Calculated properties

Formula; Space group; Case; Method; Remark; Result
AgAuZn3; No. 62; 197Au Mössbauer spectroscopy; r²SCAN; -; "quadrupole splitting (Au) 0.64 mm/s; field gradient Vzz (Au) 5.53 ×10²¹ V/m²; field gradient's asymmetry (Au) 0.72"
Rb2Li2SiO4; P-1; Li on Rb's site, site 2i at 0.29 0.73 0.02, in the growth that favours it most; r2SCAN with HSE06 band edges; -; "formation energy with Fermi level at valence band top (charge +1) -0.28 eV; formation energy with Fermi level at valence band top (charge 0) 0.83 eV"
HgRhF6; No. 148; -; r²SCAN; -; "field gradient Vzz (Hg) -1.68 ×10²¹ V/m²; field gradient's asymmetry (Hg) 0.02; quadrupole coupling size (Hg) 15.7 MHz; highest NQR line (Hg) 7.85 MHz"
LaPtCuAl5; No. 44; -; r²SCAN; -; "field gradient Vzz (Pt) 6.18 ×10²¹ V/m²; field gradient's asymmetry (Pt) 0.91"
Y2CoZn; No. 123; -; r2SCAN + spin-orbit coupling; -; "orbital moments (spins along c, Y) -0.007 μB; orbital moments (spins along a, Y) -0.006 μB"
KFeVS3; P21/m; -; r2SCAN shifted to the HSE06 gap; -; "refractive index at 589 nm (nearly perpendicular to the bc plane) 2.35; refractive index at 589 nm (along b) 3.27; refractive index at 589 nm (at 4° from c) 3.95"
NiIrSn2; No. 164; -; r²SCAN; -; "field gradient Vzz (Ir) -28.6 ×10²¹ V/m²; field gradient's asymmetry (Ir) 0.00"
Cs8P2S; Immm; -; r2SCAN+rVV10 shifted to the HSE06 gap; -; direct absorption at 589 nm 25 per μm
BaMo2O2(P2O7)2; No. 14; at 300 kelvin; r2SCAN+U; -; "lattice thermal conductivity within one 100 nm grain (a) 1.6 W/(m K); lattice thermal conductivity within one 100 nm grain (b) 1.1 W/(m K); lattice thermal conductivity within one 100 nm grain (c) 1.1 W/(m K)"
C15H15NSe2; No. 2; P replacing N, assuming phase equilibrium with the bulk decomposition products; r2SCAN+rVV10 with HSE06 band edges; -; formation energy with Fermi level at valence band top (charge +2) 3.25 eV
CuPdS4; No. 2; -; r2SCAN+rVV10; -; "energy above hull 70 meV/atom; cohesive energy 3.69 eV/atom; states at Fermi level 0.34 per eV per atom; unenhanced Sommerfeld coefficient 4.74 mJ/(mol K²); density 4.31 g/cm³"
BaEu2CoO5; No. 71; -; r2SCAN+U; -; "interband ε2 (3 eV) 0.49; interband ε2 (5 eV) 1.6"
PbI2 on ZrSe3; -; -; HSE06 with a spin-orbit shift; -; "calculated lower sheet's gap 1.222 eV; calculated upper sheet's gap 2.450 eV"
Fe2CoRuP2; No. 26; -; r2SCAN + spin-orbit coupling; -; "magnetic anisotropy constant 0.35 MJ/m³; magnetic anisotropy energy 0.050 meV per magnetic atom; magnetic anisotropy field 1.2 T; magnetic hardness parameter 0.90; bound on the energy product 108 kJ/m³"
MgSeO4; No. 62; holes; r2SCAN + spin-orbit coupling; -; "highest power factor over relaxation time (600 K) 22 ×10¹⁰ W/(m K² s); highest power factor over relaxation time (900 K) 25 ×10¹⁰ W/(m K² s)"
C7H9N2NaO6; No. 2; -; r2SCAN + spin-orbit coupling; "The undoped crystal's own electrons and holes change the coefficient by 10 μV/K or more up to 10¹⁸ per cm³ at 900 K, and the second set's often at heavier doping and lower temperature too. Those values hang on the gap, and on giving electrons and holes the same relaxation time. r2SCAN usually makes a gap too narrow. HSE06 gives these bands a gap of 2.17 eV; The holes are so heavy that they may hop rather than move in bands, which the calculation assumes"; undoped conductivity over relaxation time (third, 900 K) 6.3e-06 ×10¹⁸ per Ω m s
HfVIr; No. 74; -; r²SCAN; -; field gradient's asymmetry (Hf) 0.39
Sb2Te5; No. 12; conduction-band electrons; r2SCAN + spin-orbit coupling; The undoped crystal's own electrons and holes change the coefficient by 10 μV/K or more up to 10¹⁹ per cm³ at 600 K and up to 10¹⁹ at 900 K, and the second set's often at heavier doping and lower temperature too. Those values hang on the gap, and on giving electrons and holes the same relaxation time. r2SCAN usually makes a gap too narrow. HSE06 gives these bands a gap of 0.49 eV; Seebeck coefficient at 900 K (doping 1e+21 per cm³) -94 μV/K
Hf3Ni20B6; Fm-3m; -; r²SCAN; -; lowest plasmon 20.14 eV
Ca2Sb2O2Se3; C2/m; -; r2SCAN shifted to the HSE06 gap; -; direct absorption at 589 nm 27 per μm
ordered Mg0.75Hg0.25O; No. 65; antisite Hg on the Mg sublattice, 4f (0.25, 0.25, 0.5), μi fixed by equilibrium with the decomposition products; r2SCAN with HSE06 band edges; -; formation energy with Fermi level in mid gap 0.21 eV
NiCu4Au2; No. 139; -; r²SCAN; -; "field gradient Vzz (Au) 19.4 ×10²¹ V/m²; field gradient's asymmetry (Au) 0.42; quadrupole coupling size (Au) 257 MHz; highest NQR line (Au) 132 MHz"
NbFeB2; Pnma; -; r2SCAN + spin-orbit coupling; -; "magnetic anisotropy constant 0.68 MJ/m³; magnetic anisotropy energy 0.17 meV per magnetic atom"
Na5Ce3Se8; No. 166; -; HSE; -; sizes of the largest moments within atomic spheres (Ce) 1.00 μB
AgAuZn2; No. 8; -; r²SCAN; -; "field gradient Vzz (Au) -5.85 ×10²¹ V/m²; field gradient's asymmetry (Au) 0.02; quadrupole coupling size (Au) 77.4 MHz; highest NQR line (Au) 38.7 MHz"
TiSn2O4; No. 135; vanadium replacing Ti, growth conditions most conducive to defect formation; r2SCAN with HSE06 band edges; -; formation energy with Fermi level in mid gap 0.12 eV
Li6FeO6; No. 148; -; HSE; -; "sizes of the largest moments within atomic spheres (Fe) 2.75 μB; sizes of the largest moments within atomic spheres (O) 0.44 μB"
ZnFeRhO4; Imma; -; r2SCAN + spin-orbit coupling; -; "magnetic anisotropy constant 0.15 MJ/m³; magnetic anisotropy energy 0.071 meV per magnetic atom"
WFePt2; No. 47; -; r²SCAN; -; "field gradient Vzz (W) -5.94 ×10²¹ V/m²; field gradient's asymmetry (W) 0.09; field gradient Vzz (Pt) -1.72 ×10²¹ V/m²; field gradient's asymmetry (Pt) 0.78"
SrMnPoO6; No. 149; -; r2SCAN + spin-orbit coupling; -; "orbital moments (spins along c, Mn) -0.017 μB; orbital moments (spins along [120], Mn) -0.018 μB"
Lu2Ge2O7; No. 12; holes; HSE06 + spin-orbit coupling; -; "Seebeck coefficient at 900 K (doping 1e+18 per cm³) 842 μV/K; Seebeck coefficient at 900 K (doping 1e+19 per cm³) 643 μV/K; Seebeck coefficient at 900 K (doping 1e+20 per cm³) 445 μV/K; Seebeck coefficient at 900 K (doping 1e+21 per cm³) 249 μV/K"
anatase TiO2; No. 141; Br replacing O, growth conditions most conducive to defect formation; r2SCAN with HSE06 band edges; further charges may be stable; formation energy with Fermi level in mid gap 1.08 eV